DFT results

NaLi2AlF6 (Pc) | r2SCAN+rVV10 | E<sub>f</sub> -3.49 eV atom⁻¹